DFT results

## S$_{2}$Ta, sheet, double layer, interlayer rotation 180°, S–S eclipsed across the interface
r2SCAN results
workfunction: 6.07 eV